DFT results

crystal	symmetry	method	electronic density of states near the Fermi level (within about 0.2 eV) [states/eV per atom]
IrCu2Al3	Fmm2	GGA-PBE	0.381